Computed values

We ran CHGNet 0.3.0+D3(BJ) (machine-learned potential) on the (001) face of NaZnF3 (sodium zinc fluoride) (Pnma, no. 62) (10.8 Å thin film) and found that its surface formation energy is 0.6 J m-2.

We ran DFT-PBE on the (001) face of Au (gold) (10.3 Å thin film) (remark: doubtful: it includes the strain energy of another functional's geometry) and found that its surface formation energy is 0.9 J m-2. As measured, Au (Fm-3m) has a mean surface energy of 1.4 J/m² (solid-vapor).

When the (11-20) surface of CuPt-ordered InAlP2 (R3m) (8.0 Å film) is calculated with DFT-PBEsol, the surface formation energy is 0.8 J m-2.

We ran r2SCAN+rVV10 on the (100) surface of stishovite (SiO2) (P42/mnm) (10.5 Å film) (remark: doubtful: it includes the strain energy of another functional's geometry) and found that its surface formation energy is 1.7 J m-2. In the lab, SiO2 (phase not stated) shows a mean surface energy of 0.287 J/m².

We ran DFT-PBE on the (11-20) surface of SrAu2 (P6/mmm) (4.8 Å film) and found that its surface formation energy is 0.7 J m-2.

We ran PET-OMAD-S (machine-learned potential) on the (010) surface of Ta2WMo2 (Fmmm) (4.6 Å film) and found that its surface formation energy is 2.8 J m-2.

We ran MACE-MPA-0 (machine-learned potential) on the MnCoGe(11-20) surface (P63/mmc, no. 194) (8.0 Å thin film) and found that its surface formation energy is 1.5 J m-2.

When the YSc5N6(100) surface (C2/m, no. 12) (6.9 Å thin film) is calculated with PET-MAD-S 1.6 (machine-learned potential), the surface formation energy is 1.6 J m-2.

When the (110) surface of B2 FeCo (Pm-3m) (9.9 Å film) is calculated with PET-OMat-S (machine-learned potential), the surface formation energy is 2.3 J m-2.

We ran DFT-PBE on the (11-20) surface of WC-type TaC (P-6m2) (9.2 Å film) and found that its surface formation energy is 2.5 J m-2. Experimentally, TaC (phase not stated) has a mean surface energy of 1.29 J/m² (1373 K).

When the ZrMoP2(11-20) surface (P-6m2, no. 187) (4.9 Å thin film) is calculated with DFT-PBEsol, the surface formation energy is 2.2 J m-2.

We ran DFT-PBE on the (11-20) surface of WMo3N4 (P-6m2) (7.1 Å film) (remark: doubtful: it includes the strain energy of another functional's geometry) and found that its surface formation energy is 2.4 J m-2.

When the trirutile-type magnesium tantalate(001) surface (4.6 Å thin film) is calculated with PET-OMat-S (machine-learned potential), the surface formation energy is 2.5 J m-2.

When the SrCu2O3(100) surface (Cmmm, no. 65) (4.0 Å thin film) is calculated with DFT-PBE, the surface formation energy is 0.8 J m-2.

We ran DFT-PBEsol on the Li3Ga2(0001) surface (R-3m, no. 166) (13.8 Å thin film) and found that its surface formation energy is 1.9 J m-2.

When the Sc2InN3(100) surface (C2/m, no. 12) (6.8 Å thin film) is calculated with DFT (LDA) (remark: doubtful: it includes the strain energy of another functional's geometry), the surface formation energy is 1.2 J m-2.